pristine RuAl(110), surface Ru atom (bonded to 6 Al and 4 Ru, and to Zn of the adsorbate; level with the adsorbate-free surface's top heavy atom; one of 2 alike) beside reacted ZnEt2 (split into C2H5Zn (on Ru) and C2H5 (on Ru)), 1.00 nm⁻² coverage by RPBE ΔSCF on r2SCAN+rVV10 geometries (remark: its lab check passed, but had no case like this; other products may be lower) => core-level Ru 3d5/2 binding-energy shift (relative to the substrate's own line) -0.14 eV
hydroxylated monoclinic HfO2(-111) surface (2.3 terminal OH/nm², 2.3 bridging OH/nm²), Ru atom (in C8H8O2Ru; bonded to 6 C, and to O of the surface) of the adsorbed product of the step Ru(chd)(CO)3 → Ru(chd)(CO)2* + CO (chd = 1,3-cyclohexadiene), 0.76 nm⁻² coverage by HSE06 ΔSCF on r2SCAN+rVV10 geometries (remark: not checked against measurements; the product may have lower forms; less sure for a transition metal in a compound) => core-level Ru 3d5/2 binding-energy shift (relative to Ru bonded to 7 C in gaseous Ru(chd)(CO)3) -1.06 eV
(0001) face of beta-Si3N4 bearing 6.0 NH2 and 6.0 NH species per square nanometre, Ru atom (in C5H5Ru; bonded to 5 C, and to 2 N of the surface) of the adsorbed product of the step N-H* + RuCp2 → N-Ru(C5H5)* + CpH, 0.67 nm⁻² coverage by PBEsol ΔSCF on r2SCAN+rVV10 geometries (remark: not checked against measurements; the product may have lower forms; less sure for a transition metal in a compound) => core-level Ru 3d5/2 binding-energy shift (relative to Ru bonded to 10 C in gaseous RuCp2) -1.53 eV
bare Cu(111), Ru atom (in C5H5Ru; bonded to 5 C, and to 4 Cu of the surface) of the adsorbed product of the step RuCp2 → Ru(C5H5)* + C5H5*, coverage 1.14 per nm² by r2SCAN ΔSCF on r2SCAN+rVV10 geometries (remark: not checked against measurements; the product may have lower forms; less sure for a transition metal in a compound) => core-level Ru 3d5/2 binding-energy shift (relative to Ru bonded to 10 C in gaseous RuCp2, after adding the adsorbate-free surface's work function) -1.51 eV, initial-state part of the Ru 3d5/2 shift (relative to Ru bonded to 10 C in gaseous RuCp2, after adding the adsorbate-free surface's work function) 1.48 eV, final-state (screening) part of the Ru 3d5/2 shift (relative to Ru bonded to 10 C in gaseous RuCp2, after adding the adsorbate-free surface's work function) -2.99 eV
bare (110)-oriented tungsten surface, Ru atom (in C8H8O2Ru; bonded to 6 C, and to 2 W of the surface) of reacted tricarbonyl(1,3-cyclohexadiene)ruthenium (split into C8H8O2Ru (on W) and CO (on W)), 0.88 nm⁻² coverage by r2SCAN ΔSCF on r2SCAN+rVV10 geometries (remark: not checked against measurements; other products may be lower; less sure for a transition metal in a compound) => core-level Ru 3d5/2 binding-energy shift (relative to Ru bonded to 7 C in gaseous Ru(chd)(CO)3, after adding the adsorbate-free surface's work function) -2.37 eV, initial-state part of the Ru 3d5/2 shift (relative to Ru bonded to 7 C in gaseous Ru(chd)(CO)3, after adding the adsorbate-free surface's work function) 0.21 eV, final-state (screening) part of the Ru 3d5/2 shift (relative to Ru bonded to 7 C in gaseous Ru(chd)(CO)3, after adding the adsorbate-free surface's work function) -2.58 eV
(101) face of alpha-cristobalite SiO2 carrying 4.9 hydroxyls per square nanometre as single silanols, Ru atom (in C5H5Ru; bonded to 5 C, and to 2 O of the surface) of the adsorbed product of the step O-H* + RuCp2 → O-Ru(C5H5)* + CpH, 0.61 nm⁻² coverage by r2SCAN ΔSCF on r2SCAN+rVV10 geometries (remark: not checked against measurements; the product may have lower forms; less sure for a transition metal in a compound) => core-level Ru 3d5/2 binding-energy shift (relative to Ru bonded to 10 C in gaseous RuCp2) 0.68 eV, initial-state part of the Ru 3d5/2 shift (relative to Ru bonded to 10 C in gaseous RuCp2) 0.83 eV, final-state (screening) part of the Ru 3d5/2 shift (relative to Ru bonded to 10 C in gaseous RuCp2) -0.15 eV
Mo(110), with half a layer of O in threefold hollows (2×1), Ru atom (bonded to 6 C, and to 2 O and Mo of the surface) of intact adsorbed (benzene)(1,3-cyclohexadiene)ruthenium, coverage 0.89 per nm² by RPBE ΔSCF on r2SCAN+rVV10 geometries (remark: not checked against measurements; partly dissociated, with a bond stretched by over 18%; at best metastable, as a reacted form is lower; less sure for a transition metal in a compound) => core-level Ru 3d5/2 binding-energy shift (relative to Ru bonded to 10 C in gaseous Ru(C6H6)(chd), after adding the adsorbate-free surface's work function) -0.55 eV
gaseous (2,4-dimethylpentadienyl)(ethylcyclopentadienyl)ruthenium (Ru(EtCp)(dmpd)), Ru atom (bonded to 10 C), one molecule in free space by RPBE ΔSCF on r2SCAN+rVV10 geometries (remark: its lab check passed, but lacked some of these elements; less sure for a transition metal in a compound) => core-level Ru 3d5/2 binding-energy shift (relative to Ru bonded to 10 C in gaseous RuCp2) -0.16 eV
clean NiSi(010) (Pnma setting, b the shortest axis), Ru atom (in C10H10Ru; bonded to H and 9 C, and to Si of the surface) of reacted RuCp2 (rearranged), 0.89 nm⁻² coverage by RPBE ΔSCF on r2SCAN+rVV10 geometries (remark: not checked against measurements; the thin slab distorts; the surface is metastable, as it has a lower form; other products may be lower; less sure for a transition metal in a compound) => core-level Ru 3d5/2 binding-energy shift (relative to Ru bonded to 10 C in gaseous RuCp2, after adding the adsorbate-free surface's work function) -0.15 eV
bare (0001)-oriented ruthenium surface, Ru atom (bonded to 8 C, and to 3 Ru of the surface) of intact adsorbed RuCp2, 0.99 nm⁻² coverage by r2SCAN ΔSCF on r2SCAN+rVV10 geometries (remark: not checked against measurements; partly dissociated, with a bond stretched by over 18%; at best metastable, as a reacted form is lower; less sure for a transition metal in a compound) => core-level Ru 3d5/2 binding-energy shift (relative to Ru bonded to 10 C in gaseous RuCp2, after adding the adsorbate-free surface's work function) -0.77 eV, initial-state part of the Ru 3d5/2 shift (relative to Ru bonded to 10 C in gaseous RuCp2, after adding the adsorbate-free surface's work function) 2.23 eV, final-state (screening) part of the Ru 3d5/2 shift (relative to Ru bonded to 10 C in gaseous RuCp2, after adding the adsorbate-free surface's work function) -3.00 eV
Ir(111), with a quarter layer of O in fcc hollows (2×2), Ru atom (in C10H9Ru; bonded to 10 C) of the adsorbed product of the step RuCp2 → C10H9Ru* + H* (RuCp2 dissociates at a C-H bond of a ring), coverage 0.98 per nm² by r2SCAN ΔSCF on r2SCAN+rVV10 geometries (remark: not checked against measurements; the product may have lower forms; less sure for a transition metal in a compound) => core-level Ru 3d5/2 binding-energy shift (relative to Ru bonded to 10 C in gaseous RuCp2, after adding the adsorbate-free surface's work function) -0.18 eV, initial-state part of the Ru 3d5/2 shift (relative to Ru bonded to 10 C in gaseous RuCp2, after adding the adsorbate-free surface's work function) 2.14 eV, final-state (screening) part of the Ru 3d5/2 shift (relative to Ru bonded to 10 C in gaseous RuCp2, after adding the adsorbate-free surface's work function) -2.32 eV